DFT-PBEsol predicts that the neutral point defect V_O (site 1 of 3) in NiSiO₃ in C2/c, no. 15 (simulation box of 40 atoms) has a total spin magnetic moment of the cell of 14 μB and a largest atomic spin magnetic moment of 1.607 μB.

PET-MAD-S 1.6 (machine-learned potential) predicts that Sn₃Rh₂ (11-20) in P6₃/mmc, no. 194 (8.3 Å thick film) has a surface formation energy of 1.2 J/m2.

BEEF-vdW predicts that a neutral N-on-C antisite in Hf2Nb4CN5 in P3m1 (48-atom cell) has a density of electronic states g(E) within roughly 0.4 eV on either side of the Fermi level of 0.313 states/eV per atom.

DFT-PBEsol gives Cu₃Ir in P4/nmm, no. 129 a V/N of 12 Å^3/atom.

DFT-r2SCAN gives the point defect Mn_Fe in Fe₂BaC₂ in I4/mmm, no. 139 (1/10 substitution) a unit-cell parameter a of 3.515 Å, a c lattice constant of 11.22 Å, an average bond length at the dopant site (4 nearest neighbors) of 1.895 Å and a lattice volume change on a per-atom basis of 0.537 %.

DFT-r2SCAN predicts that a neutral Te-on-S antisite in a sheet of InGaSTe (36-atom cell, from the pure elements) has a formation energy of 0.5 eV.

HSEsol gives Zn₂Ca₂SiGe (11-20) in P-6m2, no. 187 (8.4 Å thick film) an electron affinity of 3.2 eV.

DFT-PBEsol predicts that CaCsBr₃ (110) in Cmcm, no. 63 (12.4 Å thick film) has a surface formation energy of 0.2 J/m2.

rev-vdW-DF2 predicts that TaTe₄I in P-1, no. 2 has a ΔH_f of -0.3 eV atom⁻¹.

DFT-r2SCAN gives AlCu₅Ni₂Pt₂ (100) in C2, no. 5 (8.4 Å thick film) a surface formation energy of 1.6 J/m2.

v2-sregTM predicts that the neutral point defect Mo_Ir (site 2 of 2) in Ir₆MoV in P-6m2, no. 187 (simulation box of 24 atoms) has a density of electronic states g(E) within roughly 0.4 eV on either side of the Fermi level of 0.583 states/eV per atom.

DFT-HSE06 predicts that SnCdPb₂Te₄ in R3m, no. 160 has a unit-cell parameter a of 4.510 Å, a c lattice constant of 43.93 Å, a crystallographic density D_x of 7.442 g/cc, an average distance from each atom to its closest neighbor of 3.145 Å and a shortest nearest-neighbor distance of 3.035 Å.